Calculated properties

With RPBE ΔSCF on r²SCAN+rVV10 geometries, we obtain for a surface Ru atom (bonded to 9 Ru, and to Mo of the adsorbate; 1.1 Å below the adsorbate-free surface's top heavy atom) beside intact adsorbed Mo(C6H6)2 on Ru(0001) surface with a 1/4 ML p(2×2) oxygen adlayer in hcp hollow sites (adsorbed at a surface density of 0.99 × 10¹⁴ per cm²) (remark: its lab check passed, but had no case like this; partly dissociated, with a bond stretched by over 18%; at best metastable, as a reacted form is lower; a bond of the surface opens) a binding energy of the Ru 3d5/2 photoemission line (zero at the Fermi level, calibrated using one measured line) of 279.99 eV and a Ru 3d5/2 binding energy shift relative to the substrate peak of 0.00 eV.